First-principles data

r2SCAN+rVV10 predicts that the reaction Fe* + 2 Cl* + NH3(g) → Fe vacancy + FeCl2(NH3)(g) at a top Fe atom (originally bonded to 5 Cl) on FeCl2 (10-14) (1.50 nm² slab cell) (remark: not checked against measurements; includes a rearrangement of the surface; the vacancy's form may be peculiar to r2SCAN+rVV10) has an overall reaction energy per atom removed of 1.10 eV.

r2SCAN+rVV10 predicts that fluorinated rutile GeO2(110), with 5.6 terminal F and 5.6 bridging F per nm², after replacing 1.9 O per nm² by 2 F each (1.07 nm² cell) (remark: a rebuilt layer, which a real surface needn't reach; sensitive to the slab's thickness) has a mean Bader charge before the modification (surface Ge bonded to 1 F of the added atoms) of 2.64 e, a mean Bader charge after the modification (surface Ge bonded to 1 F of the added atoms) of 2.66 e, a mean length of the intact back bonds to F, O before the modification (surface Ge bonded to 1 F of the added atoms) of 1.890 Å and a mean length of the intact back bonds to F, O after the modification (surface Ge bonded to 1 F of the added atoms) of 1.875 Å.

r2SCAN on r2SCAN+rVV10 geometries predicts that reacted WOCl4 (split into Cl3OW (on Co) and Cl (on Co)) on clean Co(0001) (at a coverage of 1.19/nm²) (remark: other products may be lower) has a work function with the adsorbate of 5.25 eV.

r2SCAN ΔSCF predicts that the Li_{Ga}–Al_{Ga} center in monoclinic Ga2O3 (charge -2, on the Ga site with 6 O at 1.94 to 2.07 Å, atom: Li with 6 O at 1.97 to 2.29 Å, part of the defect) (remark: such values missed their lab check, which had only other elements) has a core-level Li 1s binding-energy shift (relative to Li on Ga's site at charge -2) of 0.03 eV, an initial-state part of the Li 1s shift (relative to Li on Ga's site at charge -2) of 0.02 eV and a final-state (screening) part of the Li 1s shift (relative to Li on Ga's site at charge -2) of 0.01 eV.

LDA on r2SCAN+rVV10 geometries gives a free-standing (10-10) film of 4 cation layers cut from hexagonal (P-3m1) La2O3 (indexed on a 3.9 × 3.9 × 6.1 Å cell, 2×1 cell, with 2 HF taken up on each face per 48 Å² cell) (remark: not checked against measurements; the bare film is only metastable) an energy change from the bare film (per HF taken up, negative if favorable) of -3.059 eV.

DD-r2SCAN gives Cr_{Zn} in cubic ZnS (ground-state configuration in each charge state) (remark: not checked against measurements) a relaxation volume (charge +1, Fermi level at the valence band top) of 4.1 Å³, a relaxation volume (charge +1, Fermi level at the conduction band bottom) of 14.0 Å³, a slope of the formation energy with tensile biaxial strain in the (001) plane (charge +1, Fermi level at the valence band top, minimum over orientations) of -45 meV/%, a slope of the formation energy with tensile biaxial strain in the (001) plane (charge +1, Fermi level at the valence band top, maximum over orientations) of -2 meV/%, a slope of the formation energy with tensile strain under uniaxial stress along [110] (charge +1, Fermi level at the valence band top, minimum over orientations) of -46 meV/% and a slope of the formation energy with tensile strain under uniaxial stress along [110] (charge +1, Fermi level at the valence band top, maximum over orientations) of -1 meV/%.

PBEsol ΔSCF on r2SCAN+rVV10 geometries gives a C atom (in C2H5Zn; bonded to 2 H, C and Zn) of reacted ZnEt2 (split into C2H5Zn (on F) and C2H5 (on Al)) on AlN (0001) face with adsorbed fluorine (F/top-layer Al atomic ratio = 0.75) (at a coverage of 1.00/nm²) (remark: not checked against measurements; the slab has an unscreened polarization field; other products may be lower) a core-level C 1s binding-energy shift (relative to C bonded to 2 H, C and Zn in gaseous ZnEt2) of -0.45 eV.

r2SCAN gives O_i point defect near the interface of a-La2O3 on a-SiO2 (2.7 Å into amorphous La2O3 from interface 1, bonded to 2 La + 1 O at charge 0 and to 3 La + 1 Si at charge -2) (remark: one site in one model; a metastable level in HSE06; includes a wider rearrangement of the stack; the defect moves or rebonds away from this site; not converged with the cell's size; the same calculation in HSE06 missed its lab check) a transition level above valence band of amorphous La2O3 (-1/-2) of 0.49 eV.

r2SCAN gives an In atom (bonded to 6 O; 2.49 Å from the defect) at interstitial H (charge -1; as a hydroxyl; nearest metals Zn at 2.5 Å, In at 2.5 Å, Zn at 2.5 Å, In at 2.9 Å and Zn at 3.1 Å) in amorphous In-Zn oxide (In:Zn = 2:1) (remark: such values missed their lab check, which had only other elements; a learned potential made the glass; it may ionize in a larger cell; metals trap two of the electrons, and in HSE06 such forms are almost never as stable as charge +1) a quadrupole coupling C_Q of ¹¹⁵In of -114 MHz and a field-gradient asymmetry η of 0.45.

harmonic transition-state theory on optB88-vdW//rev-vdW-DF2 predicts that IrCl(CO)3* dissociation to Ir(CO)3* and Cl* on the Al/Ir-terminated IrAl(110) surface with 15.6 preadsorbed Ir atoms per nm² (slab cell with a surface area of 1.02 nm²) (remark: the same calculation in rev-vdW-DF2 missed its lab check on clean surfaces' barriers; may be too fast, as any rise to the separated fragments isn't counted) has a log10 of the reaction probability per collision from the gas (300 °C) of 0.0.

r2SCAN gives an O atom (bonded to 1 In, 1 Ga and 1 Zn; to 3 In and 1 Zn without the defect; 2.58 Å from the defect) at an O vacancy (charge +2; the missing O was bonded to 2 In and 1 Ga; nearest metals Ga at 1.3 Å, In at 2.4 Å, In at 2.5 Å, Zn at 2.9 Å and In at 3.3 Å) in amorphous In-Ga-Zn oxide (In:Ga:Zn = 10:1:1) (remark: such values missed their lab check; a learned potential made the glass; includes a lasting rearrangement of the glass) a quadrupole coupling C_Q of ¹⁷O of 5.83 MHz and a field-gradient asymmetry η of 0.33.

LC-ωPBE-D3(BJ)/SMD//B3LYP-D4 gives the aqueous cleavage of the Si-O bond of Si(OH)-O at a corner of the cube Si8O12, whose other corners bear H (a cluster model of SiO2) by water (helped by H3PO4) (1 M etchant plus 3 more explicit water molecules, associative channel, second alternative to the lowest channel identified) (remark: this method missed its lab check) a Gibbs energy barrier at 25 °C (largest rise from the reactants or any minimum reached first) of 100.0 kJ/mol.